First-principles data

[PET-OMat-S (machine-learned potential)] GeSi3O8 (space group P-4), Ga_Si center (site 2 of 2), 1/6 substitution: substitution energy E_sub = 5.6 eV
[r2SCAN+rVV10] ScGeSbTe4 (space group R3m), Hg_Sb center, 1/4 substitution: substitution energy E_sub = -0.2 eV
[r2SCAN+D3(BJ)] Si4C3Ge (space group P-43m), B_Si center, 1/32 substitution: substitution energy E_sub = 1.7 eV
[SevenNet-0+D3(BJ) (machine-learned potential)] hafnium zirconium sulfide HfZrS4 (space group P-3m1), Sb_Zr center, 1/4 substitution: substitution energy E_sub = 3.8 eV
[PBEsol] hafnium zirconium sulfide Hf2ZrS6, P_S center (next to 3 Hf) in a sheet, 1/18 substitution (remark: doubtful): substitution energy E_sub = 2.8 eV
[PET-OMAD-S (machine-learned potential)] lead tin sulfide Pb2SnS3 (space group P2_1/m), Al_Pb center (site 2 of 2), 1/8 substitution: substitution energy E_sub = -0.5 eV
[PET-MAD-S 1.6 (machine-learned potential)] intermetallic Li4PdCdIn2 (space group R3m), Au_Cd center, 1/4 substitution: substitution energy E_sub = -0.7 eV
[MACE-MPA-0 (machine-learned potential)] scandium cadmium sulfide Sc2CdS4 (space group I4_1/amd), Ca_Cd center, 1/4 substitution: substitution energy E_sub = -2.5 eV
[PBEsol] Ge3Si3N8 (space group Pm), Ce_Si center (site 2 of 3), 1/6 substitution: substitution energy E_sub = 2.5 eV
[LDA] TiTaSi4 (space group C2), Mo substituting for Ti, 1 in 5 (remark: doubtful: it includes the strain energy of another functional's geometry): substitution energy E_sub = 1.5 eV
[TPSS] ceria (CeO2) (space group Fm-3m), Zr substituting for Ce, 1 in 8 (remark: doubtful: it includes the strain energy of another functional's geometry): substitution energy E_sub = 0.5 eV
[PW91] Ge3Si3C2 (space group R3m), As_Si center (next to 3 C and 1 Si), 1/12 substitution (remark: doubtful: it includes the strain energy of another functional's geometry): substitution energy E_sub = 0.9 eV
[MACE-MPA-0 (machine-learned potential)] Zr3CN2 (space group P-3m1), Pb_Zr center (next to 6 N), 1/12 substitution: substitution energy E_sub = 6.1 eV
[PBE] In4As3P (space group P-43m), Si_As center, 1/12 substitution (remark: doubtful): substitution energy E_sub = 1.5 eV
[BLYP] TiSi (space group Cmmm), Hf substituting for Ti, 1 in 16 (remark: doubtful: it includes the strain energy of another functional's geometry): substitution energy E_sub = 0.2 eV
[r²SCAN] Ga2PAs (space group C2), Se_P center (site 3 of 3), 1/9 substitution (remark: doubtful: it includes the strain energy of another functional's geometry): substitution energy E_sub = 0.7 eV